Cd_{In} (next to 4 P) in In3AgP2Se2 [P-4m2] (1 in 12) was studied in optB88-vdW, where its computed electronic gap between occupied and empty levels equals 0.000 eV.
Within LDA, neutral V_{N} in Ca3GeN3 [R-3] (28-atom cell) is found to have a computed electronic gap between occupied and empty levels of 0.000 eV.
Within r²SCAN+D3(BJ), a neutral Sb vacancy (site 1 of 7) in InGa7PSb7 [Cm] (32-atom cell) is found to have a computed electronic gap between occupied and empty levels of 0.000 eV.
Neutral Si_{Ge} (site 12 of 13) in ordered Sn0.125Ge0.8125Si0.0625 [P3m1] (48-atom cell) was studied in GFN1-xTB (tight binding), where its computed electronic gap between occupied and empty levels equals 0.000 eV.
Within rVV10, GaCl [C2/m] is found to have a computed electronic gap between occupied and empty levels of 0.000 eV.
TiZr2Se6 [P-3m1] was studied in LDA, where its computed electronic gap between occupied and empty levels equals 0.000 eV.
Sb6S2Te7 [C2/m] was studied in r²SCAN+D3(BJ), where its computed electronic gap between occupied and empty levels equals 0.114 eV.
Within AM05, SnPbSSe [R3m] is found to have a computed electronic gap between occupied and empty levels of 0.133 eV.
Sn substituting for P (site 2 of 2) in Al2NP [P3m1] (1 in 8) was studied in HSE06, where its computed electronic gap between occupied and empty levels equals 0.000 eV and its largest local magnetic moment (spin contribution) equals 0.023 μ_B.
Within optB88-vdW, As_{Te} in ordered CuIn0.5Ga0.5SeTe [C2] (25% As) is found to have a computed electronic gap between occupied and empty levels of 0.000 eV.
N_{O} in La2O3 [R-3c] (1 in 18) was studied in MN15, where its computed electronic gap between occupied and empty levels equals 4.250 eV, its net spin magnetic moment per cell equals 1 μ_B and its largest local magnetic moment (spin contribution) equals 0.521 μ_B.
Pb_{Ag} in AgLaO [P4/nmm] (1 in 8) was studied in HSE06, where its computed electronic gap between occupied and empty levels equals 0.000 eV.
Within PBEsol, neutral Cu_{i} in ordered Cd0.5Hg0.5S0.25Te0.75 [Pmm2] (32-atom cell) is found to have a computed electronic gap between occupied and empty levels of 0.000 eV.
Within HSE06, neutral In_{Bi} in In2SbBi [I-42d] (32-atom cell) is found to have a computed electronic gap between occupied and empty levels of 0.000 eV.
Se_{P} (site 2 of 2) in In8N3P2As3 [Pm] (1 in 4) was studied in LDA, where its computed electronic gap between occupied and empty levels equals 0.000 eV.
Within PBE0, FeGe5N6O3 [P1] (close pair) is found to have a computed electronic gap between occupied and empty levels of 1.860 eV, a net spin magnetic moment per cell of 8 μ_B and a largest local magnetic moment (spin contribution) of 3.752 μ_B.
P substituting for Se in YAgOSe [R-3m] (1 in 8) was studied in HSE06, where its computed electronic gap between occupied and empty levels equals 0.000 eV.
Within PBEsol, As_{Te} in Ga2CdSe2Te2 [C2] (1 in 10) is found to have a computed electronic gap between occupied and empty levels of 0.000 eV.
Se_{Br} (5-fold site) in BeCsBr3 [C2/m] (1 in 24) was studied in DD-RSH-CAM, where its computed electronic gap between occupied and empty levels equals 3.927 eV, its net spin magnetic moment per cell equals 1 μ_B and its largest local magnetic moment (spin contribution) equals 0.556 μ_B.
Within PBEsol, As_{Ge} (site 8 of 12) in ordered Sn0.125Ge0.75Si0.125 [P3m1] (1 in 36) is found to have a computed electronic gap between occupied and empty levels of 0.000 eV.
Within GAM, neutral V_{Ge} (next to 4 Ge) in SnGe2C [P-6m2] (32-atom cell) is found to have a computed electronic gap between occupied and empty levels of 0.000 eV.
Ge_{Bi} in InBiO3 [R3c] (1 in 8) was studied in DD-r²SCANH, where its computed electronic gap between occupied and empty levels equals 2.646 eV, its net spin magnetic moment per cell equals 1 μ_B and its largest local magnetic moment (spin contribution) equals 0.378 μ_B.
Within HSE06, neutral V_{Sn} (next to 5 S and 1 Te) in a sheet of ordered SnS1.5Te0.5 (36-atom cell) is found to have a computed electronic gap between occupied and empty levels of 0.872 eV.
Ta_{La} in tetragonal VLaO4 (1 in 6) was studied in HSE06, where its computed electronic gap between occupied and empty levels equals 2.327 eV, its net spin magnetic moment per cell equals 2 μ_B and its largest local magnetic moment (spin contribution) equals 0.736 μ_B.
Within r²SCANh, Al substituting for In (site 1 of 7) in In7P2As3Sb2 [Cm] (1 in 21) (remark: doubtful: the cell isn't fully relaxed) is found to have a computed electronic gap between occupied and empty levels of 0.149 eV.
Within HSE12s, stannite Cu2CdSnSe4 [I-42m] is found to have a computed electronic gap between occupied and empty levels of 0.831 eV.
Within DD-r²SCANH, B_{C} in HgRb2C4N4 [Fd-3m] (1 in 16) is found to have a computed electronic gap between occupied and empty levels of 4.764 eV, a net spin magnetic moment per cell of 1 μ_B and a largest local magnetic moment (spin contribution) of 0.370 μ_B.
ordered In3Ga6As1.5Sb6.5Bi [Cm] (close pair) was studied in r²SCAN, where its computed electronic gap between occupied and empty levels equals 0.000 eV.
Within HSE06, neutral V_{Ca} in AuCaAs [P63mc] (24-atom cell) is found to have a computed electronic gap between occupied and empty levels of 0.000 eV.
Within r²SCAN, Sb_{Ti} in TiZr2SiO8 [Cmm2] (1 in 4) is found to have a computed electronic gap between occupied and empty levels of 0.482 eV.
Within HSE06, Cu_{Zn} in B2 ZnZr (1 in 16) is found to have a computed electronic gap between occupied and empty levels of 0.000 eV.
Sb_{Se} in ordered Sn0.5Ge0.5Se0.5Te0.5 [Cm] (1 in 9) was studied in PBEsol, where its computed electronic gap between occupied and empty levels equals 0.000 eV.